Computed values

Task: estimate the r²SCAN+rVV10//rev-vdW-DF2 result for C2H5(ads) → CH3(ads) + CH2(ads) on NiSi2(111) with Si termination (remark: not checked against measurements).
Answer: reaction energy with each species adsorbed separately 0.42 eV

Q: What does HSE06-D3(BJ)//r²SCAN+rVV10 with a ωB97M-V cluster correction give for the reaction Cl* + H* → HCl(g) (recombinative desorption) at two bonded surface atoms (Ge-Cl and Sn-H) on Ge(110) surface with its remaining dangling bonds terminated by H (lateral cell area of 1.36 nm²) (remark: not checked against measurements)?
A: The reaction energy to the separated products is 1.81 eV, the surface reaction energy excluding product desorption is 1.50 eV and the desorption energy of the gas-phase product is 0.30 eV.

Q: What does r²SCAN+rVV10//rev-vdW-DF2 give for the reaction NH3* + F* → NH2* + HF* on Ru(0001) precovered with 5.9 N per nm² (lateral cell area: 1.02 nm²) (remark: not checked against measurements)?
A: The reaction energy with each species adsorbed separately is 0.75 eV.

Task: estimate the HSE06-D3(BJ)//r²SCAN+rVV10 result for the reaction Ru(tmm)(CO)3 → Ru(tmm)(CO)2* + CO (Ru(tmm)(CO)3 = tricarbonyl(trimethylenemethane)ruthenium) on (101) face of α-cristobalite (SiO2) bearing 4.9 silicon–hydrogen bonds per square nanometer (slab cell with a surface area of 1.63 nm²) (remark: not checked against measurements).
Answer: overall reaction energy, separated reactants to separated products 1.18 eV

Task: estimate the RPBE//rev-vdW-DF2 result for CH3CH(ads) → CH3(ads) + CH(ads) on RuAl(100) with Al termination (remark: not checked against measurements).
Answer: reaction energy with each species adsorbed separately 0.15 eV

Q: What does rev-vdW-DF2 give for the dissociation of adsorbed NBN into adsorbed BN and N on Rh(111) (remark: not checked against measurements)?
A: The reaction energy with each species adsorbed separately is -0.30 eV.

Q: What does rev-vdW-DF2//r²SCAN+rVV10 give for the reaction N-H* + MoO2Cl2 → N-MoOCl2(OH)* on NH-terminated TiN(111) (a full NH monolayer on the sites of the next N layer) (slab cell with a surface area of 0.93 nm²) (remark: not checked against measurements)?
A: The energy of the adsorbed products relative to the separated reactants, with surface annealing is -1.08 eV.

Task: estimate the optB88-vdW//rev-vdW-DF2 result for CHNH2* → NH2* + CH* on Pt(111) (remark: not checked against measurements).
Answer: reaction energy with each species adsorbed separately -0.05 eV

Task: estimate the ωB97M-V//r²SCAN+rVV10 result for the reaction [C4H9O3P]H* + Hf(OtBu)4 → [C4H9O3P]Hf(OtBu)3* + tBuOH (Hf(OtBu)4 = tetrakis(tert-butoxo)hafnium) at a full inhibitor layer of butylphosphonic acid (bound by BuPO3H2 + OH* → PC4H10O3* + H2O; 3.3 per nm²), less one molecule per cell, on non-crystalline HfO2 with 6.7 surface OH groups per square nanometer (slab cell with a surface area of 1.19 nm²) (remark: not checked against measurements; one patch of a glass that a learned potential made; other bonds change too).
Answer: reaction energy to the adsorbed products, relative to the separated reactants -1.44 eV and overall reaction energy, separated reactants to separated products -0.55 eV

Q: What does optB88-vdW//rev-vdW-DF2 give for the decomposition of chemisorbed or physisorbed SiH3Cl to surface-bound SiH2Cl and H on Ni/Si-terminated NiSi(111) (remark: not checked against measurements)?
A: The reaction energy with each species adsorbed separately is -1.24 eV.

Q: What does RPBE//rev-vdW-DF2 give for the reaction Al(N(CH3)2)3* + ScI3* → Al(N(CH3)2)3I* + ScI2* on Al/Sc-terminated Al3Sc(111) (remark: this method puts whole depositions too far uphill)?
A: The reaction energy with each species adsorbed separately is 1.22 eV.

Q: What does rev-vdW-DF2 give for the reaction CH3I* → CH3* + I* on Ir(111) (remark: not checked against measurements)?
A: The reaction energy with each species adsorbed separately is -1.36 eV.

Task: estimate the r²SCAN+rVV10 result for the reaction Si2Cl6 → Si(SiCl3)Cl2* + Cl* at a full inhibitor layer of butanethiol (bound by BuSH → C4H9* + S* + ½ H2; 2.7 per nm²), less one molecule per cell, on bare W(110) (1.48 nm² cell) (remark: not checked against measurements).
Answer: reaction energy to the adsorbed products, relative to the separated reactants -2.37 eV

Q: What does r²SCAN+rVV10//rev-vdW-DF2 give for cleavage of hydrogen from surface-bound SiH3CH3, with SiH2CH3 and H both staying adsorbed, on tetragonal WSi2(112) terminated by silicon (remark: not checked against measurements)?
A: The reaction energy with each species adsorbed separately is -1.35 eV.

Q: What does optB88-vdW//rev-vdW-DF2 give for the reaction CH3OH* + O* → CH3O* + OH* on the Mo(110) surface (remark: not checked against measurements)?
A: The reaction energy with each species adsorbed separately is -0.47 eV.

Q: What does optB88-vdW//rev-vdW-DF2 give for the reaction Al(N(CH3)2)3* + Ti(N(CH3)2)2Cl2* → Al(N(CH3)2)3Cl* + Ti(N(CH3)2)2Cl* on Al-terminated γ-TiAl(110) (remark: this method puts whole depositions too far uphill)?
A: The reaction energy with each species adsorbed separately is 0.06 eV.

Task: estimate the rev-vdW-DF2 result for SiH3SiH* decomposition to SiH3* + SiH* on an Si-terminated PtSi(011) slab with axes labelled so that b < a < c (remark: not checked against measurements).
Answer: reaction energy with each species adsorbed separately -0.47 eV

Task: estimate the RPBE//r²SCAN+rVV10 result for the etch step (*Ge)(*Si)SiF2 + F2(g) → (*Ge)SiF3 + *SiF (F2 breaking the Si-Si back bond; once the site has reacted with 1 F2; Ge in place of one of the site's Si neighbours) on (2×1) Si(100) with one fluorine atom chemisorbed on each atom of the surface dimers (1.18 nm² slab model) (remark: not checked against measurements).
Answer: reaction energy ΔEr (product relative to isolated reactants) -6.32 eV and product energy relative to the separated reactants at the best site found -6.74 eV

Task: estimate the rev-vdW-DF2//r²SCAN+rVV10 result for the reaction O-H* + BCl3 → O-BCl2* + HCl on amorphous Al2O3 with 7.2 OH per nm² (1.11 nm² cell) (remark: not checked against measurements; one patch of a glass that a learned potential made; the slab has a lower form).
Answer: reaction energy from the separated reactants to the separated products, with the surface annealed -1.08 eV

Task: estimate the HSE06-D3(BJ)//r²SCAN+rVV10 result for the reaction O-H* + Ta(NMe2)5 → O-Ta(NMe2)4* + HNMe2 (Ta(NMe2)5 = pentakis(dimethylamido)tantalum) on OH-covered Cu2O(100) (5.6 bridging OH per nm²), a model for native Cu oxide (slab cell with a surface area of 1.43 nm²) (remark: not checked against measurements).
Answer: reaction energy to the adsorbed products, relative to the separated reactants -2.08 eV, overall reaction energy, separated reactants to separated products -1.30 eV, reaction energy from the separated reactants to the separated products, with the surface annealed -1.94 eV and E_des of the gaseous product 0.78 eV

Task: estimate the HSE06-D3(BJ)//r²SCAN+rVV10 result for the reaction [C5H6N]* + Ru(tmm)(CO)3 → [C5H6N]Ru(tmm)(CO)2* + CO (Ru(tmm)(CO)3 = tricarbonyl(trimethylenemethane)ruthenium) at a full inhibitor layer of pyridine (bound by pyridine + H* → C5H6N*; 1.4 per nm²), less one molecule per cell, on amorphous TiO2 with 4.1 OH per nm² (1.46 nm² cell) (remark: not checked against measurements; a product has no bond to the surface, and might desorb; one patch of a glass that a learned potential made).
Answer: reaction energy to the adsorbed products, relative to the separated reactants 1.05 eV and overall reaction energy, separated reactants to separated products 1.35 eV

Q: What does rev-vdW-DF2 give for the Al(CH3)2 + RhF6 → Al(CH3)2F + RhF5 reaction with all species adsorbed on Al/Rh-terminated RhAl(110) (remark: this method puts whole depositions too far uphill)?
A: The reaction energy with each species adsorbed separately is -4.16 eV.

Task: estimate the rev-vdW-DF2 result for cleavage of hydrogen from surface-bound CH3NH, with CH2NH and H both staying adsorbed, on tetragonal MoSi2(112) terminated by silicon (remark: not checked against measurements).
Answer: reaction energy with each species adsorbed separately 0.27 eV

Q: What does r²SCAN on r²SCAN+rVV10 geometries give for the reaction Zr-O + HCl → Zr-Cl + H-O of one molecule with one Zr-O bond in glassy ZrO2 (one scissile bond of 2 Å selected for a low-lying transition state, with 6 O around the target Zr and 2 Zr around the leaving O, whose other bond is at 146° to it) (remark: the same calculation in r2SCAN+rVV10 missed its lab check on reaction energies; a learned potential made the glass; other bonds change too; the search is unsure in glasses with a metal; the molecule falls apart with next to no barrier; the attacked bond doesn't fully break)?
A: The energy change on reaction, starting from the free gas and the gas-free glass (negative when favoured) is -0.08 eV.